Simulation summary

According to r²SCAN, hexagonal W2Rh3Co3 (P-6m2) has a density of states within about 0.4 eV of the Fermi energy of 0.590 states/eV per atom, a near-E_F spin polarization of -3.06 % and a largest atomic spin magnetic moment of 1.357 μB.

According to r2SCAN+D3(BJ), Bi substituting for Te (site 3 of 8) in HfZr2PtTe8 (P3m1) (1 in 32) (remark: doubtful) has a density of states within about 0.4 eV of the Fermi energy of 0.244 states/eV per atom.

At the r²SCAN level, a substitutional Li impurity at the In site (4-fold site) in cubic Pt3In7 (Im-3m) (sublattice concentration 1/28) shows a density of states within about 0.4 eV of the Fermi energy of 0.263 states/eV per atom.

According to LDA, a substitutional Ge impurity at the As site (4-fold site) in monoclinic CaPdAs2 (P21/m) (sublattice concentration 1/16) has a density of states within about 0.4 eV of the Fermi energy of 0.356 states/eV per atom.

At the PBEsol level, a substitutional Ba impurity at the Sr site in tetragonal Sr2CoPdN (P4/mmm) (sublattice concentration 1/12) shows a density of states within about 0.4 eV of the Fermi energy of 0.472 states/eV per atom.

According to optB88-vdW, a neutral vanadium antisite on the Rh site (site 3 of 3) in orthorhombic V3Rh5 (Amm2) (32-atom supercell) has a density of states within about 0.4 eV of the Fermi energy of 1.085 states/eV per atom.

According to HSE06, a neutral Sn antisite on the Zr site (6-fold site) in monoclinic Zr10NiSnSb4 (C2) (32-atom supercell) has a density of states within about 0.4 eV of the Fermi energy of 0.593 states/eV per atom.

At the HSE06 level, a neutral Y antisite on the Sr site in tetragonal SrMg2Y (P4/mmm) (32-atom supercell) shows a density of states within about 0.4 eV of the Fermi energy of 0.768 states/eV per atom.

According to LDA, Cl substituting for O in cubic perovskite BaNbO3 (Pm-3m) (1 in 24) (remark: doubtful) has a density of states within about 0.4 eV of the Fermi energy of 0.287 states/eV per atom.

At the vdW-DF3-opt1 level, tetragonal Ca2Rh3AlSi4 (P-4m2) shows a density of states within about 0.4 eV of the Fermi energy of 0.507 states/eV per atom.

At the r²SCAN level, a neutral Sc-on-Pd antisite (next to 3 Mg, 6 Pd, 4 Sc and 1 Sn) in MgSc2Pd4Sn (R-3m) (32-atom cell) shows a density of states within about 0.4 eV of the Fermi energy of 0.485 states/eV per atom.

At the r²SCAN level, fcc Ir shows a density of states within about 0.4 eV of the Fermi energy of 0.875 states/eV per atom.

At the BEEF-vdW level, a substitutional Pd impurity at the Cu site in tetragonal CuO (P42/mmc) (doped with 12.5% palladium) shows a density of states within about 0.4 eV of the Fermi energy of 0.559 states/eV per atom.

According to HSE06, a neutral Pd vacancy (next to 12 Pd) in CaPd7 (Fm-3m) (32-atom cell) has a density of states within about 0.4 eV of the Fermi energy of 0.769 states/eV per atom.

At the r²SCAN level, a substitutional Y impurity at the La site in rhombohedral perovskite LaCuO3 (sublattice concentration 1/8) shows a density of states within about 0.4 eV of the Fermi energy of 0.245 states/eV per atom.

According to WC, a neutral Rh vacancy in tetragonal FeRh2Al3 (P4/mmm) (24-atom supercell) has a density of states within about 0.4 eV of the Fermi energy of 0.543 states/eV per atom.

According to r2SCAN+D3(BJ), monoclinic Ni2TeSe3 (C2/m) has a density of states within about 0.4 eV of the Fermi energy of 0.474 states/eV per atom.

According to r²SCAN, a neutral Pt antisite on the Ga site (site 3 of 3) in tetragonal Y2Pt3CuGa4 (P-4m2) (30-atom supercell) has a density of states within about 0.4 eV of the Fermi energy of 0.489 states/eV per atom.

At the TM level, a neutral N interstitial in Ca2ScPd4Ge3 (P-4m2) (30-atom cell) shows a density of states within about 0.4 eV of the Fermi energy of 0.537 states/eV per atom.

According to optB88-vdW, orthorhombic W3MoSi8 (Cmmm) has a density of states within about 0.4 eV of the Fermi energy of 0.129 states/eV per atom.

At the r2SCAN+rVV10 level, a neutral Co vacancy (next to 6 Co, 7 Ga and 1 Ge) in orthorhombic Co6Ga5Ge (Cmmm) (36-atom supercell) shows a density of states within about 0.4 eV of the Fermi energy of 0.449 states/eV per atom, a near-E_F spin polarization of 17.98 %, a net spin magnetisation per cell of 7.887 μB and a largest atomic spin magnetic moment of 0.836 μB.

At the rMS-RPBEl level, a substitutional Mn impurity at the vanadium site (site 1 of 3) in trigonal TiTa2V3C3 (P3m1) (sublattice concentration 1/12) shows a density of states within about 0.4 eV of the Fermi energy of 0.558 states/eV per atom, a near-E_F spin polarization of -4.90 %, a net spin magnetisation per cell of 1.931 μB and a largest atomic spin magnetic moment of 2.393 μB.

According to r2SCAN+SOC, a substitutional Sb impurity at the P site (3-fold site) in monoclinic In3B2P2As3 (Cm) (sublattice concentration 1/6) has a density of states within about 0.4 eV of the Fermi energy of 0.029 states/eV per atom.

At the r2SCAN+SOC level, a neutral Pt vacancy (10-fold site) in orthorhombic MoPt2Si3 (Pmc21) (24-atom supercell) shows a density of states within about 0.4 eV of the Fermi energy of 0.250 states/eV per atom.